DFT results

zinc blende AlSb, -1% uniaxial strain parallel to [111] by DFT-r2SCAN => lowest optical-branch frequency at the BZ center (negative for an imaginary mode) 316.9 cm⁻¹, mean κ_lat (T = 300 K) 60.30 W/mK, κL perpendicular to c at 300 K 60.50 W/mK, lattice thermal conductivity in the c direction at 300 K 59.89 W/mK, lattice thermal conductivity (κxx + κyy + κzz)/3 at 300 K with one isotope per element 63.34 W/mK; vs lab value: unstrained AlSb (sphalerite, F-43m): thermal conductivity = 60 W/(m K) (300 K)
LiRhF4 (Cmmm) by DFT-PBEsol => lowest optical-branch frequency at the BZ center (negative for an imaginary mode) 61.53 cm⁻¹
tetragonal Cs₅AgCl₄ (I4/mmm) by DFT-r2SCAN => lowest optical-branch frequency at the BZ center (negative for an imaginary mode) 14.95 cm⁻¹, ε∞ (isotropic average) 2.874, polarization-averaged long-wavelength refractive index 1.695
Hf3S2Se3Te (P3m1), -2.4% biaxial strain in the (0001) plane by r²SCAN+D3(BJ) => lowest optical-branch frequency at the BZ center (negative for an imaginary mode) 17.77 cm⁻¹